Compound	Space group	System	Method	Result	experimental value
rutile TiO2	P42/mnm	-2% biaxial strain in the (001) plane	GFN1-xTB (tight binding)	calculated E_gap 1.43 eV	unstrained TiO2 (rutile, P42/mnm): band gap 3.0 eV (bulk)
Dy2Mn17C3	R-3m	-	GGA-PBE	cell volume per atom 12.0 Å³/atom	-
HfTaSi₂	P4/mmm	-	rev-vdW-DF2	E_f -0.34 eV per atom	-
Ca₂PbSnO₆	I4/m	-	GGA-PBEsol	ρ 6.273 g/cc; mean nearest-neighbor separation 2.140 angstrom; unit-cell edge length a 5.656 angstrom; unit cell dimension c 8.309 angstrom; average nearest-neighbor distance at the 6-coordinate Sn site 2.050 angstrom	-
cubic cesium lead tribromide	Pm3̄m	-1% strain applied along the [110] axis	GGA-PBE	calculated minimum direct band gap 1.701 eV	-
ordered Mg₀.₅Zn₀.₅O	Pmn2₁	+1% (001) biaxial strain	GGA-PBEsol	calculated E_gap 1.79 eV	Mg0.5Zn0.5O (alloy): band gap 4.5 eV (film)
YGaN2	I41/amd	-	GGA-PBE	cell volume per atom 12.7 Å³/atom	-
IrPt	Pm3̄m	-	GGA-PBEsol	cell volume per atom 14.8 Å³/atom	-